According to HSEsol, Al$_{3}$Cu$_{3}$Ni(11$\bar{2}$0) surface (R3m) (film 4.0 angstroms in thickness) has a computed bandgap of 0.00 eV.